Task: estimate the DFT-r2SCAN result for tetragonal rhodium platinum tin boride (Rh$_4$Pt$_2$Sn$_2$B) (space group I4/mmm).
Answer: Re ε$_r$ at 633 nm wavelength -2.8 and absorptive part ε$_2$ of the complex permittivity for 633 nm light 33

Task: estimate the DFT-r2SCAN result for tetragonal Au-Pd-Sn compound Au$_2$PdSn (space group P4/mmm).
Answer: Re ε$_r$ at 633 nm wavelength -4.8 and absorptive part ε$_2$ of the complex permittivity for 633 nm light 12

Q: What does DFT-r2SCAN give for Y3Mg4Pt4 (space group Immm)?
A: The Re ε$_r$ at 633 nm wavelength is -10 and the absorptive part ε$_2$ of the complex permittivity for 633 nm light is 16.

Q: What does DFT-r2SCAN give for orthorhombic Hf-Zr compound HfZr$_7$ (space group Immm)?
A: The Re ε$_r$ at 633 nm wavelength is -3.8 and the absorptive part ε$_2$ of the complex permittivity for 633 nm light is 26.

Task: estimate the DFT-r2SCAN result for Ru2Pt (space group I4/mmm).
Answer: Re ε$_r$ at 633 nm wavelength -34 and absorptive part ε$_2$ of the complex permittivity for 633 nm light 47

Task: estimate the DFT-r2SCAN result for orthorhombic lanthanum rhodium antimonide (LaRhSb) (space group Pnma).
Answer: Re ε$_r$ at 633 nm wavelength 7.1 and absorptive part ε$_2$ of the complex permittivity for 633 nm light 12

Q: What does r2SCAN+rVV10 give for tetragonal scandium zirconium antimonide (Sc$_2$ZrSb$_3$) (space group I4/mmm)?
A: The Re ε$_r$ at 633 nm wavelength is 9.3 and the absorptive part ε$_2$ of the complex permittivity for 633 nm light is 14.

Task: estimate the DFT-r2SCAN result for tetragonal V-Mo-Au compound V$_2$MoAu (space group P4/nmm).
Answer: Re ε$_r$ at 633 nm wavelength -9.1 and absorptive part ε$_2$ of the complex permittivity for 633 nm light 37